DFT results

We ran r2SCAN+rVV10 on the reaction NH2* + H2S → SH* + NH3 (surface group's replacement) on amorphous Si3N4 with 4.3 NH2 and 4.3 NH per nm² (1.16 nm² cell) (remark: its edge-sharing tetrahedra may be unusually reactive; one patch of a glass that a learned potential made) and found that its length of the new Si-S bond in the product is 2.16 Å.
We ran DFT-HSE06 on the calcium–fluorine complex (Ca_Al–F_O) in α-aluminum(III) oxide in R3̄c (charge +1, spin 1/2, about C1 symmetry, nucleus: Al with 6 O at 1.80 to 2.03 Å, 2.0 Å from the atom with the most spin) (remark: the isotropic part lacks core polarization) and found that its isotropic ²⁷Al hyperfine coupling a is -14.5 MHz and its axial ²⁷Al hyperfine coupling b (A∥ = a + 2b) is -0.57 MHz.
We ran r2SCAN on r2SCAN+rVV10 geometries on a Cl atom (bonded to Si) of intact adsorbed SiCl2 on clean Ir(111) (coverage 0.98 × 10¹⁴ cm⁻²) (remark: at best metastable, as a reacted form is lower) and found that its Bader charge of Cl (ground state) is -0.73 e, its Bader charge of Cl (with the core hole, counting its charge) is -0.05 e and its adsorbate's gain of Bader electrons with the core hole (which overstates the charge transfer) is 0.82.
When the reaction SiH3CH3(g) + H* → SiH2CH3* + H2(g) (exchange with a surface group; the two bonds swap partners) at a surface Si atom on H-covered Si(111) (1.15 nm² cell) is calculated with transition-state theory on RPBE//r2SCAN+rVV10 (remark: not checked against measurements), the log10 of the rate of crossing the barrier in s⁻¹ (from the gas at 1 Torr, per free site, 400 °C) is -17.7, the log10 of the rate of crossing the barrier in s⁻¹ (from the gas at 1 Torr, per free site, 600 °C) is -13.0, the log10 of the rate of crossing the barrier in s⁻¹ (from the gas at 1 Torr, per free site, 800 °C) is -9.9 and the log10 of the rate of crossing the barrier in s⁻¹ (from the gas at 1 Torr, per free site, 1000 °C) is -7.8.
When the reaction AsH3(g) + CH3* → AsH2* + CH4(g) (exchange with a surface group; the molecule's H atom bonds to the surface group's C atom, and the rest of the molecule stays on the surface) at a surface In atom on otherwise clean InP(110) (a neighbouring P bears H, 1.47 nm² cell) is calculated with rev-vdW-DF2//r2SCAN+rVV10 (remark: not checked against measurements), the activation barrier (from the adsorbed state) is 0.87 eV, the transition-state energy (relative to the separated reactants) is 0.31 eV and the reverse barrier (from the adsorbed products) is 1.58 eV.
When Nb on Hf's site next to Sn on Hf's site in monoclinic HfO2 in P21/c (charge 0, spin 1/2, about C1 symmetry, nucleus: O with 1 Nb at 2.16 Å and 3 Hf at 2.16 to 2.26 Å, 2.16 Å from the atom with the most spin) is calculated with r2SCAN on HSE06 geometries (remark: in a test radical the isotropic part was over 25% off the all-electron value), the isotropic ¹⁷O hyperfine coupling a is -3.34 MHz and the axial ¹⁷O hyperfine coupling b (A∥ = a + 2b) is -4.52 MHz.
We ran rev-vdW-DF2 on Co/Si-terminated CoSi(100) with one Si atom 3.0 Å below the surface replaced by Pd (remark: this method missed its lab check on pure metals; the clean slab may be magnetic) and found that its substitution energy (Pd taken from solid Pd, Si returned to solid Si) is 2.07 eV.
We ran DFT-HSE06 on the scandium–vacancy complex (Sc_Al–V_N) in aluminium nitride (charge -1, spin 1, about Cs symmetry, nucleus: Al with 4 N at 1.89 to 1.90 Å, 4.84 Å from the atom with the most spin) (remark: the isotropic part lacks core polarization) and found that its principal ²⁷Al hyperfine value (smallest in size) is 7.21 MHz, its principal ²⁷Al hyperfine value (middle in size) is 7.30 MHz and its principal ²⁷Al hyperfine value (largest in size) is 9.37 MHz.